DFT results

| compound | symmetry | case | functional | remark | result | measured |
|---|---|---|---|---|---|---|
| α-stannous oxide | - | K interstitial | DD-RSH-CAM | a lower state may be missing; this method missed its lab check | maximum stable charge state, q$_{max}$ 1 e; lowest stable charge state q 0.00 e | - |
| InGaZnO$_{4}$ in a low-density amorphous state at 5.24 g/cm³ | - | In atom (bonded to 6 O; 3.98 Å from the defect) at an O vacancy (charge +2; the missing O was bonded to 1 Ga and 2 Zn; nearest metals Zn at 1.9 Å, Zn at 2.0 Å, Ga at 2.2 Å, Zn at 3.3 Å and Ga at 3.5 Å) | LAK on r²SCAN geometries | such values missed their lab check, which had only other elements; a learned potential made the glass | QCC C_Q for In-115 191 MHz | - |
| layered hexagonal (held flat) GaN with Zn on 4.17% of the cation sites and Nb on 2.08% of the cation sites | - | stress-free, one quasi-random Ga45Zn2NbN48 cell | r2SCAN meta-GGA | not checked against measurements | cell length a 3.308 angstrom; cell length c 4.763 angstrom | - |
| rearranged form of fluorinated rutile TiO2(110), with terminal F and bridging F, after replacing 3.5 O per nm² by 2 F each | - | 1.15 nm² supercell | r²SCAN+rVV10 | a rebuilt layer, which a real surface needn't reach; sensitive to the slab's thickness | E$_{VBM}$ − E$_{vac}$ for the upper half of the slab -9.56 eV; LUMO level of the upper half of the slab relative to vacuum -6.48 eV | - |
| OH-terminated amorphous HfO$_{2}$ (6.7 OH nm⁻²) | - | reaction C3H9Si* + H2O → C3H10OSi + H* at a full inhibitor layer of (diethylamino)trimethylsilane (bound by SiMe3(NEt2) + H* → SiC3H9* + C4H11N; 2.5 per nm²), surface cell area 1.19 nm², p = 10 Pa | transition-state theory on rev-vdW-DF2//r²SCAN+rVV10 | r2SCAN+rVV10 missed its lab check on layers' densities and losses; one patch of a glass that a learned potential made; with estimated vibrations | log10 of the first-order rate constant for reaction of the adsorbed species, in s⁻¹, at 250 °C -6.7 | - |
| reaction Al(dmap)I2* → Al(dmap)I* + I* on Al-terminated θ-CuAl2(001) | - | dmap: 1-dimethylamino-2-propoxide | rev-vdW-DF2 | - | TS Al···I distance (bond cleavage) 3.68 angstrom; TS imaginary mode frequency with a frozen slab (absolute value) 13 cm^-1; net charge on the adsorbate at the saddle point (Bader partitioning) -1.22 e; zero-point energy correction to the forward activation energy 0.00 eV | - |
| Mg + Si system (two neutral atoms in free space) | - | putative electronic ground state | scalar-relativistic r²SCAN | - | splitting between the two lowest-energy electron configurations found (R = 0.4 Å) 0.59 eV; splitting between the two lowest-energy electron configurations found (R = 0.45 Å) 0.53 eV; splitting between the two lowest-energy electron configurations found (R = 0.5 Å) 0.84 eV; splitting between the two lowest-energy electron configurations found (R = 0.6 Å) 0.85 eV; splitting between the two lowest-energy electron configurations found (R = 0.7 Å) 0.02 eV; splitting between the two lowest-energy electron configurations found (R = 0.8 Å) 0.31 eV | - |
| amorphous SiO2 with one OH group to six Si (modelled as Si36O75H6) | - | one NH3 molecule, at one cell's lowest site, centred 2.25 Å from the nearest atom of the undisturbed glass, closest contact N to H 1.60 Å | r²SCAN+rVV10 | not checked against measurements; the glass is a bond-switching model | gas insertion energy E$_{ins}$ (w.r.t. the free gas, negative for binding) -0.84 eV; vibrational zero-point contribution to the solution energy E$_{sol}$ 0.10 eV | - |
| α-quartz silicon dioxide | P3$_{2}$21 | H-Mg pair (H$_\text{i}$–Mg$_\text{Si}$), charge -1, atom: O with 1 H at 0.99 Å, 1 Si at 1.64 Å and 1 Mg at 2.07 Å, 1.0 Å from the defect | HSE06 ΔSCF on r²SCAN geometries | such values missed their lab check | O 1s BE shift vs. pristine crystal 0.08 eV | - |
| IrH(PF$_{3}$)$_{4}$(g) + 1/4 CH$_{3}$CH$_{2}$OH(g) = Ir(s) + 4 PF$_{3}$(g) + 1/2 CH$_{4}$(g) + 1/4 H$_{2}$O(g) | - | - | ωB97M-V with measured sublimation enthalpies | this method missed its lab check | reaction enthalpy ΔH at T = 298 K 1.96 eV | - |
| decomposition CH$_{3}$OH* → CH$_{2}$OH* + H* over Al-terminated γ-TiAl(110) | - | - | optB88-vdW//rev-vdW-DF2 | the same calculation in rev-vdW-DF2 missed its lab check | E$_{a}$ from the adsorbed reactant 1.67 eV; transition-state energy relative to the gas-phase reactant 0.94 eV | - |
| electron-attachment-induced fragmentation of vapor-phase SiFClBr into SiFCl⁻ and neutral Br | - | - | ωB97M-V//ωB97X-D3(BJ) | not checked against measurements | thermochemical reaction threshold ΔE(0 K) 1.16 eV | - |
| AlN(10$\bar{1}$0), initially unterminated, after 2.2 N/nm² were exchanged for 3 Cl each | - | 0.93 nm² supercell | HSE06//r²SCAN+rVV10 | - | E$_{VBM}$ − E$_{vac}$ for the upper half of the slab -7.84 eV; LUMO level of the upper half of the slab relative to vacuum -2.98 eV | - |
| an isolated pair of neutral Ni and Pb atoms | - | lowest electronic state found, relative to the separate atoms | scalar-relativistic MP2 | not checked against measurements; lacks spin-orbit coupling, which matters here; less sure, as one determinant describes the pair poorly | interaction potential at an internuclear distance of 1.2 Å 76.31 eV; interaction potential at an internuclear distance of 1.3 Å 48.52 eV; interaction potential at an internuclear distance of 1.4 Å 28.95 eV; interaction potential at an internuclear distance of 2.2 Å -1.598 eV | - |
| protonolysis reaction B(CH$_{3}$)$_{3}$(g) + HCOOH(g) → B(CH$_{3}$)$_{2}$(OCHO)(g) + CH$_{4}$(g) | - | - | PBE0-D3(BJ)//ωB97X-D3(BJ) | the same calculation in ωB97M-V missed its lab check on activation energies | singlet TS enthalpy relative to isolated reactants (T = 298 K) 22.6 kJ/mol | - |
| one Au atom on free-standing monolayer h-BN with a Stone-Wales defect | - | where it lands from below | r²SCAN+rVV10 | the atom heals the defect | Bader charge of Au -0.32 e; μ_Au (Hirshfeld) 0.55 μB; net spin moment 1 μB; shortest Au–B distance d$_{min}$ 2.18 angstrom | - |
| gas-phase dissociative electron attachment e⁻ + MoMeCl4 → MoCl4⁻ + CH3 | - | - | B2GP-PLYP-D3(BJ)//ωB97X-D3(BJ) | not checked against measurements | thermochemical reaction threshold ΔE(0 K) -1.59 eV | - |
| ruthenium monoaluminide | Pm$\bar{3}$m | Ag diffusion by exchange with a vacancy, substitutional on the Al site, paired with an Al vacancy, chemical potentials limited by the elemental phases or spontaneous vacancy formation, competing compounds neglected | PBEsol on r²SCAN geometries | the same calculation in r2SCAN missed its lab check; a structure wasn't relaxed in its final electronic state; a lower, disordered structure isn't counted; an upper bound; the vacancy wasn't relaxed in its final electronic state; diffusion in real samples may be far faster | diffusion activation energy at the equilibrium vacancy concentration under Ru-rich conditions 5.66 eV; diffusion activation energy at the equilibrium vacancy concentration under Al-rich conditions 6.91 eV | - |
| gas-phase dissociative electron attachment e⁻ + SnMe(NH2)3 → Sn(NH2)3⁻ + CH3 | - | - | ωB97M-V//ωB97X-D3(BJ) | not checked against measurements | thermochemical reaction threshold ΔE(0 K) 0.81 eV | - |
| a Si dangling bond (backed by three O) near the interface of SiO2 on Si0.75Ge0.25(001) strained to Si | - | 3.6 Å into the amorphous SiO2 from interface 2, total charge 0, reaction: Si-Cl + H2O → Si-OH + HCl | r²SCAN+rVV10 + transition-state theory with a kT/h prefactor | one path at one site in one model; not checked against measurements | zero-point-corrected log10 of the reverse reaction rate in s⁻¹ at 125 °C -4.8; zero-point-corrected log10 of the reverse reaction rate in s⁻¹ at 400 °C 2.7 | - |
| the aqueous conversion of [Ca(C4H4O6)(H2O)5] (dodecahedral, singlet, ligand bound by 2 alcohol OH and 1 carboxyl O, protonated at coordinated alcohol O ×2) to [Ca(C4H4O6)(H2O)5] (capped trigonal prismatic, singlet, ligand bound by 2 carboxyl O, protonated at alcohol O ×2) | - | ligand, in any protonation state: L-tartrate | ωB97M-V/SMD//B3LYP-D4 with 12 explicit outer waters and a learned potential's vibrations | not checked against measurements; unsure by about 10 kJ/mol | change in standard Gibbs free energy at 25 °C 34.0 kJ/mol | - |
| Cl_1 on Ru(0001) | - | - | DFT (PBEsol) | the same calculation in r2SCAN+rVV10 missed its lab check on barriers | lowest hopping diffusion barrier 0.250 eV | - |
| the aqueous equilibrium [In(NH2OH)(H2O)5]³⁺ ⇌ [In(NH2OH)(OH)(H2O)4]²⁺ + H⁺ | - | ligand, in any protonation state: hydroxylamine | ωB97M-V/SMD//B3LYP-D4 with 12 explicit outer waters plus a DLPNO-CCSD(T) correction found without them | the same calculation in ωB97M-V/SMD missed its lab check; the method's mean absolute error on like measurements is 1.9 log units | acidity constant pK_a at 25 °C 2.2 | - |
| monoclinic cupric fluoride | - | - | rev-vdW-DF2 | not checked against measurements; open d shells are described poorly without a U | formation energy from the elements -1.59 eV atom⁻¹ | formation enthalpy = -126.9 kcal/mol (298 K) |
| carborundum | P6$_{3}$mc | Si interstitial at the C-core 30° basal Shockley partial dislocation, 4H polytype, Burgers vector 1/3⟨1-100⟩, line along ⟨11-20⟩, glide plane (0001), core structure: glide set, with its core atoms paired along the line, one defect per 12.3 Å of line | r2SCAN meta-GGA | - | core-centre distance of the minimum-energy site, charge 0 1.1 angstrom; ΔV/V (Voronoi) of its most favorable site in the clean core (q = 0) 2.3 % | - |
| polar-oriented GaN with SiO$_{2}$ overlayers | - | Ga atom (bonded to 1 H at 1.53 Å and 3 N at 1.96 to 1.99 Å; 0.7 Å into the GaN from the interface at the Ga face (0001) of GaN) in a stack | HSE06 ΔSCF | atoms' shifts narrowly missed their lab check; one small model of the interface | Ga 2p core-electron binding energy shift (ΔCEBE), with the GaN interior average set to zero -0.45 eV | - |
| [1$\bar{1}$00]-tilt symmetric grain boundary on (11$\bar{2}$3) in hcp-Hf | - | - | PBEsol + Landauer transport | the same calculation in r2SCAN missed its lab check | specific resistance 3.43 fΩ m²; R̄ 65.7 %; ballistic Landauer conductance per unit area 0.1918 ×10¹⁵ S/m² | - |
| the gas-phase dissociative ionization e⁻ + GeHF3 → GeHF2⁺ + F + 2 e⁻ | - | - | B2GP-PLYP-D3(BJ)//ωB97X-D3(BJ) | not checked against measurements | thermochemical reaction threshold ΔE(0 K) 14.42 eV | - |
| hydroxyl-covered wurtzite-type ZnO(0001) bearing 5.6 bridge-bonded OH groups per square nanometer | - | surface O atom (bonded to H and Zn; accepting an H bond from O; 0.6 Å above the adsorbate-free surface's top heavy atom) beside intact adsorbed acetic acid, surface coverage 0.92 nm⁻² | r²SCAN on r²SCAN+rVV10 geometries | the slab has an unscreened polarization field; at best metastable, as a reacted form is lower; a bond of the surface opens | initial-state Bader charge of O (no core hole) -1.28 e; Bader charge on core-ionised O, counting the hole's positive charge -0.77 e | - |
| gas-phase reaction SiH3(NHiPr) → SiH2 + iPrNH2 | - | - | transition-state theory on r²SCAN-D4//PBE0-D3(BJ) | not checked against measurements; the saddle lies below the separated products | log10 of the high-pressure-limit unimolecular rate constant k∞ in s⁻¹ at 200 °C -16.7; log10 of the high-pressure-limit unimolecular rate constant k∞ in s⁻¹ at 300 °C -11.4; log10 of the high-pressure-limit unimolecular rate constant k∞ in s⁻¹ at 400 °C -7.8 | - |
| Ti in place of one Pd atom in the top plane of the Pd(111) surface | - | - | r²SCAN+rVV10 on rescaled rev-vdW-DF2 geometries | the same calculation in rev-vdW-DF2 missed its lab check on pure metals | substitutional energy of Ti at the Pd site (μ_Ti and μ_Pd from the pure solids) -2.90 eV; segregation energy relative to the equivalent site 4.5 Å below the surface (negative if this site is favored) 0.61 eV | - |
| gaseous Hf(SH)3 | - | name: tris(sulfanyl)hafnium | ωB97M-V//ωB97X-D3(BJ) | - | cation energy change on optimisation from the neutral molecule's geometry -0.36 eV; energy change of the anion on optimisation from the neutral geometry to a rearranged minimum -2.41 eV | - |